Simulation summary

[ωB97M-V/SMD//B3LYP-D4 with no outer waters] C7H3NO4²⁻ dissolved in water, singlet; ligand, in any protonation state: dipicolinate: intrinsic atomic orbital charge on the most negative donor atom = -0.77 e